formula & space group & functional & reflectance at 450 nm [%] & reflectance at 550 nm [%] & reflectance at 633 nm [%] & reflectance at 650 nm [%] \\
\hline
Hf3CTe & Cmcm & r²SCAN & 40 & 49 & 51 & 52 \\
YHfGe$_4$ & Amm2 & r²SCAN & 50 & 52 & 56 & 57 \\
K$_3$Ag$_4$F$_{12}$ & Im$\bar{3}$ & r²SCAN & 66 & 81 & 82 & 82 \\
ScMgCo & I4mm & r²SCAN & 46 & 52 & 50 & 49 \\
Ca$_2$PdPtSn$_4$ & Amm2 & r²SCAN & 52 & 52 & 50 & 50 \\
Sr$_2$RuRhSi$_2$ & P$\bar{4}$m2 & r²SCAN & 34 & 35 & 44 & 45 \\
Ag2Br4Cl & C2/m & r²SCAN+rVV10 & 25 & 22 & 22 & 21 \\
La$_2$Zn$_4$Ge$_3$Si & P$\bar{4}$m2 & r²SCAN & 59 & 58 & 59 & 59 \\
Ta$_6$CoGa$_2$ & P$\bar{6}$2m & r²SCAN & 52 & 54 & 55 & 56 \\
Co$_8$Ge & I4/mmm & r²SCAN & 59 & 66 & 68 & 68 \\
Ca$_3$ScAg$_4$ & P4/mmm & r²SCAN & 47 & 60 & 66 & 65 \\
Ni$_5$SnSi & P4/mmm & r²SCAN & 51 & 58 & 65 & 66 \\
HfRh$_2$Cu & Fm$\bar{3}$m & r²SCAN & 51 & 44 & 57 & 59 \\
BaCaAgAu & Amm2 & r²SCAN & 50 & 48 & 56 & 57 \\
Pu$_3$Pd$_4$ & R$\bar{3}$ & r²SCAN & 46 & 51 & 56 & 56 \\
La$_4$P$_3$ & R$\bar{3}$m & r²SCAN+rVV10 & 33 & 30 & 26 & 25 \\